First-principles data

* reaction Ru(EtCp)(dmpd)* → Ru(CH3C(CH)CHC(CH2)CH3)(EtCp)* + H* on Ru(0001) precovered with 7.5 O per nm², 1.59 nm² cell, dmpd: 2,4-dimethylpentadienyl: harmonic transition-state theory on rev-vdW-DF2 (remark: this method missed its lab check on clean surfaces' barriers; may be too fast, as any rise to the separated fragments isn't counted) 200 °C forward rate constant, log10(k/s⁻¹) 8.6, 300 °C forward rate constant, log10(k/s⁻¹) 9.4, 400 °C forward rate constant, log10(k/s⁻¹) 10.0
* reaction of adsorbed Si2H6 with adsorbed Cl to form adsorbed SiH3SiH2 and adsorbed HCl on the Si-terminated (110) facet of Mo3Si: harmonic transition-state theory on optB88-vdW//rev-vdW-DF2 (remark: the same calculation in rev-vdW-DF2 missed its lab check on barriers; an adsorbate has partly split) log10 of the forward rate coefficient in s⁻¹ per surface site at 200 °C, for unit coverages of the reactants 7.2, log10 of the forward rate coefficient in s⁻¹ per surface site at 300 °C, for unit coverages of the reactants 8.2, log10 of the forward rate coefficient in s⁻¹ per surface site at 400 °C, for unit coverages of the reactants 8.8, log10 of the reverse rate coefficient in s⁻¹ per surface site at 300 °C, for unit coverages of the reacting species 12.0
* the reaction cyclo[C(CH2CH3)(SiCl)CHCHCHCH]* → (EtCp)* + SiCl* on Ni-terminated δ-Ni2Si(100) (axes b < a < c): harmonic transition-state theory on optB88-vdW//rev-vdW-DF2 (remark: the same calculation in rev-vdW-DF2 missed its lab check on barriers; a lower path, on which other bonds change too, may exist) 200 °C forward rate constant, log10(k/s⁻¹) 3.2, 300 °C forward rate constant, log10(k/s⁻¹) 4.9, 400 °C forward rate constant, log10(k/s⁻¹) 6.2, log10 of the reverse rate coefficient in s⁻¹ per surface site at 300 °C, for unit coverages of the reacting species 1.4
* loss of one Cl atom from adsorbed AlH(CH3)Cl to the surface, forming AlH(CH3)* and Cl*, on Al-terminated RuAl(100): harmonic transition-state theory on rev-vdW-DF2 (remark: this method missed its lab check on barriers) 200 °C forward rate constant, log10(k/s⁻¹) 6.5, 300 °C forward rate constant, log10(k/s⁻¹) 7.7, 400 °C forward rate constant, log10(k/s⁻¹) 8.5, log10 of the reverse rate coefficient in s⁻¹ per surface site at 300 °C, for unit coverages of the reacting species 11.8, log10 of the reaction probability per gas-surface collision at 300 °C 0.0
* elementary step cyclo[CH2CH2CH2CH2CHCH]* → cyclo[CH2CH2CH2CHCHCH]* + H* on the Mo(111) surface: harmonic transition-state theory on rev-vdW-DF2 (remark: this method missed its lab check on barriers) 200 °C forward rate constant, log10(k/s⁻¹) 11.1, 300 °C forward rate constant, log10(k/s⁻¹) 11.5, 400 °C forward rate constant, log10(k/s⁻¹) 11.8, log10 of the reverse rate coefficient in s⁻¹ per surface site at 300 °C, for unit coverages of the reacting species 7.5, log10 of the reaction probability per gas-surface collision at 300 °C 0.0
* Al(N(CH3)3) dissociation to Al + N(CH3)3 (all species adsorbed on Co(0001)): harmonic transition-state theory on rev-vdW-DF2 (remark: this method missed its lab check on barriers) 200 °C forward rate constant, log10(k/s⁻¹) 4.1, 300 °C forward rate constant, log10(k/s⁻¹) 5.7, 400 °C forward rate constant, log10(k/s⁻¹) 6.9, log10 of the reverse rate coefficient in s⁻¹ per surface site at 300 °C, for unit coverages of the reacting species 9.0
* reaction tmm* → CH2C(CH)CH2* + H* on Al-terminated θ-CuAl2(001), tmm: trimethylenemethane: harmonic transition-state theory on RPBE//rev-vdW-DF2 (remark: the surface itself rearranges) 200 °C forward rate constant, log10(k/s⁻¹) -5.8, 300 °C forward rate constant, log10(k/s⁻¹) -2.4, 400 °C forward rate constant, log10(k/s⁻¹) -0.1, log10 of the reverse rate coefficient in s⁻¹ per surface site at 300 °C, for unit coverages of the reacting species 3.3
* the reaction cyclo[CH(O)CHCHCHCH]* → CHCHCHCHCHO* on Cu(111): harmonic transition-state theory on RPBE//rev-vdW-DF2 200 °C forward rate constant, log10(k/s⁻¹) 5.5, 300 °C forward rate constant, log10(k/s⁻¹) 6.9, 400 °C forward rate constant, log10(k/s⁻¹) 7.8, log10 of the reverse rate constant in s⁻¹ at 300 °C 6.7
* the reaction Ti(N(CH3)2)2Cl2* + Al(CH3)2* → Ti(N(CH3)2)2Cl* + Al(CH3)2Cl* on Al-terminated Al3Ti(110): harmonic transition-state theory on optB88-vdW//rev-vdW-DF2 (remark: the same calculation in rev-vdW-DF2 missed its lab check on barriers; further bonds break past the saddle) log10 of the forward rate coefficient in s⁻¹ per surface site at 200 °C, for unit coverages of the reactants 5.8, log10 of the forward rate coefficient in s⁻¹ per surface site at 300 °C, for unit coverages of the reactants 6.9, log10 of the forward rate coefficient in s⁻¹ per surface site at 400 °C, for unit coverages of the reactants 7.7
* CCH2CHC + O → CCHCHC + OH reaction with all species adsorbed on Ir(211): harmonic transition-state theory on r2SCAN+rVV10//rev-vdW-DF2 (remark: the same calculation in rev-vdW-DF2 missed its lab check on barriers) log10 of the forward rate coefficient in s⁻¹ per surface site at 200 °C, for unit coverages of the reactants 0.8, log10 of the forward rate coefficient in s⁻¹ per surface site at 300 °C, for unit coverages of the reactants 2.9, log10 of the forward rate coefficient in s⁻¹ per surface site at 400 °C, for unit coverages of the reactants 4.4, log10 of the reverse rate coefficient in s⁻¹ per surface site at 300 °C, for unit coverages of the reacting species 2.4
* *SiBrN(CH3)2 → *SiN(CH3)2 + *Br on t-WSi2(112) (tetragonal phase, Si-terminated): harmonic transition-state theory on RPBE//rev-vdW-DF2 200 °C forward rate constant, log10(k/s⁻¹) 10.1, 300 °C forward rate constant, log10(k/s⁻¹) 10.5, 400 °C forward rate constant, log10(k/s⁻¹) 10.8, log10 of the reverse rate coefficient in s⁻¹ per surface site at 300 °C, for unit coverages of the reacting species 7.3
* ScHBr2(a) → ScBr2(a) + H(a) on Al3Sc(111)-Al/Sc: harmonic transition-state theory on optB88-vdW//rev-vdW-DF2 (remark: the same calculation in rev-vdW-DF2 missed its lab check on barriers) 200 °C forward rate constant, log10(k/s⁻¹) 11.1, 300 °C forward rate constant, log10(k/s⁻¹) 11.4, 400 °C forward rate constant, log10(k/s⁻¹) 11.7, log10 of the reverse rate coefficient in s⁻¹ per surface site at 300 °C, for unit coverages of the reacting species 10.9